First-principles data

## tellurium disulfide (R-3m)
GW (G₀W₀@HSE06) results
calculated smallest direct gap: 1.153 eV

## B6Sb5P (P31m)
r2SCAN+D3(BJ)-ATM results
calculated smallest direct gap: 1.256 eV

## Ti3Pt3Pb2Si (P3m1), on the lattice of Ti3Pt3Ge2Si
LDA results
calculated smallest direct gap: 1.228 eV

## CFC-13 (Cmc2_1), external pressure of 6 GPa
r2SCAN+D3(BJ) results
calculated smallest direct gap: 7.216 eV

## In2ScYN4 (I4/mmm), external pressure of 8 GPa
rSCAN results
calculated smallest direct gap: 0.931 eV

## Al2BAs3 (I-4m2), +1.5% equibiaxial strain in (001), other strain components zero
r2SCAN+D3(BJ) results
calculated smallest direct gap: 1.099 eV

## TaAu3SSe3 (R3m)
HSE06 results
calculated smallest direct gap: 1.939 eV

## Al4N3P (P-43m), at 8 GPa
r2SCAN+D3(BJ) results
remark: doubtful: the gap is so narrow that the bands may be crossed or inverted
calculated smallest direct gap: 0.214 eV

## Cs3PS3 (R3m), uniaxial strain ε = +0.75% along [1-100]
HSE06 results
calculated smallest direct gap: 3.477 eV
energy relative to the unstrained cell: 0.025 meV/atom
uniaxial stress, positive in tension: 0.067 GPa

## MgO (P42/mnm), -0.5% uniaxial strain along [110]
BLYP+D3 results
calculated smallest direct gap: 3.462 eV
experiment: unstrained MgO (rock-salt, Fm-3m): band gap = 8.0 eV (approximate value)

## MoRb3O3F3 (R3)
HISS results
calculated smallest direct gap: 6.573 eV

## KIF2 (P6_3/mmc)
HSE06 results
calculated smallest direct gap: 3.057 eV

## GeSi3 (I-42d), +3% uniaxial strain along [100]
LC-ωPBE results
calculated smallest direct gap: 5.096 eV
energy relative to the unstrained cell: 8.356 meV/atom
uniaxial stress, positive in tension: 4.551 GPa

## ordered Mg0.75Zn0.25S (Cmmm)
HSE06 results
calculated smallest direct gap: 2.469 eV

## Ga4Al3PAs6 (R3m)
HSE06 results
calculated smallest direct gap: 1.783 eV

## ordered Mg0.25Cd0.75Te (P3m1)
HSE06 results
calculated smallest direct gap: 1.837 eV

## AgLuSSe (R-3m), -1.5% equibiaxial strain in (11-20)
optB88-vdW results
calculated smallest direct gap: 1.462 eV

## wurtzite beryllium sulfide (P6_3mc), +1% equibiaxial strain in (0001)
r²SCAN results
calculated smallest direct gap: 5.571 eV

## Al2STe2 (Imm2)
r²SCAN results
calculated smallest direct gap: 2.933 eV

## PbRhNb (F-43m)
DD-PBE0 results
calculated smallest direct gap: 1.161 eV

## Pb4S2SeTe (P4mm)
HSE06 results
calculated smallest direct gap: 0.915 eV

## ZnCu2GeSe3Te (Cm), lattice parameters set to Cu2CdGeSe3Te values
HSEsol results
remark: doubtful
calculated smallest direct gap: 0.565 eV

## Zn3SSeTe (Cm), +3.38% shear strain between [001] and [010]
r²SCAN results
calculated smallest direct gap: 1.601 eV

## ordered Rb1.5K0.5Se (P-4m2)
PBE0-1/3 results
calculated smallest direct gap: 3.965 eV